Calculated properties

FeIr₂Rh in Pmm2 by GGA-PBEsol (remark: not the ground state) → magnetic moment per atom 0.6 Bohr magnetons per atom
HfCoPt₂ in I4/mmm by PET-OMat-S (machine-learned potential) → average volume per atom 15 A^3/atom
CoNi in P3̄m1, neutral vacant Ni site (Va(Ni)), supercell of 36 atoms by r2SCAN meta-GGA (remark: doubtful) → total spin magnetic moment of the cell 43.94 μB
Y₂Se₃ in Fddd, (001)-oriented surface, thickness t = 6.0 Å by HSE06 hybrid DFT → avg. NN distance rNN 2.758 Å, slab thickness d between the centres of the outermost atoms 3.998 Å, shortest nearest-neighbor distance 2.718 Å
C14 TiCr₂ in P6₃/mmc, (101̄0)-oriented surface, thickness t = 4.2 Å by DFT-LDA → density of states within about 0.2 eV of the Fermi energy 1.545 states/eV per atom
WAlO₄ in Cmmm, (010)-oriented surface, thickness t = 6.6 Å by r²SCAN+rVV10 → work function 5.3 eV
Nb₂Mo₈CuPtAl₄ in Cm by HSE12+SOC → calculated E_gap 0.0 eV
L12 Ni3Fe in Pm-3m, (311) surface, 6.3 Å film by r2SCAN meta-GGA → surface formation energy 2.7 J/m^2
MnIr₃ in P6₃/mmc by r2SCAN meta-GGA (remark: not the ground state) → polycrystalline shear wave velocity 2.543 km/s, Debye temperature from elastic constants 351.3 K
Sn₂Ge₃SiN₈ in Imm2, neutral vacant Sn site (Va(Sn)), 28-site supercell, all Δμ = 0 relative to the elemental phases by GGA-PBEsol → E_f 6.6 eV
ZrTiTe₄ in P2/m, Ge dopant on a Te site (Ge(Te)) (next to 1 Ti and 2 Zr), 1 out of 16 by r²SCAN+D3(BJ) → unit-cell parameter a 6.555 Å, lattice parameter b 3.858 Å, c-axis length 6.710 Å, ⟨d⟩ from the doped site to its 3 NNs 2.654 Å, volumetric strain based on volume per atom -2.113 %
C49 TiSi₂ in Cmcm, (110)-oriented surface, thickness t = 13.6 Å by GGA-PBEsol → density of states within about 0.2 eV of the Fermi energy 0.403 states/eV per atom
VW in Cmmm, (100)-oriented surface, thickness t = 13.8 Å by r²SCAN+D3(BJ)-ATM → density of states within about 0.2 eV of the Fermi energy 0.873 states/eV per atom, degree of spin polarisation around EF 26.15 %, maximum site-projected spin moment 1.828 μB
MnN₄H₈Cl₂ in C2/m, C dopant on a N site (C(N)), 1 out of 12 by r²SCAN+rVV10 → total spin magnetic moment of the cell 14 μB, maximum site-projected spin moment 4.420 μB
InGaZnO₄ in R3m, Mn dopant on a Zn site (Mn(Zn)), 1 out of 4 by HSE06 hybrid DFT → unit-cell parameter a 3.319 Å, c-axis length 25.88 Å, ⟨d⟩ from the doped site to its 4 NNs 2.055 Å, volumetric strain based on volume per atom 0.851 %
PdSe2 in Pa-3, Nb substituting for Pd, 1 in 8 by SCAN → calculated E_LUMO − E_HOMO 0.000 eV